At the r2SCAN level, a (100) slab of tungsten titanium silicide WTiSi₂ (space group Pmn2₁) (d_slab = 7.9 Å) shows an avg. NN distance rNN of 2.431 Å, a geometric slab thickness excluding atomic radii of 6.044 Å and a shortest interatomic distance d_min of 2.331 Å.
At the BEEF-vdW level, a (001) slab of tantalum molybdenum silicide TaMo₂Si₆ (space group C2/m) (d_slab = 9.0 Å) (remark: doubtful: it includes the strain energy of another functional's geometry) shows a γ_surf of 2.52 J/m^2.
At the LDA level, NaH₃Si₂O₆ (space group Fdd2) (remark: doubtful: it includes the strain energy of another functional's geometry) shows an enthalpy of formation of -2.35 eV/atom.
According to LDA, the (101) surface of Mg4ScZn5 (space group P4/mmm) (12.8 Å film) (remark: doubtful) has a density of states within about 0.2 eV of the Fermi energy of 0.499 states/eV per atom.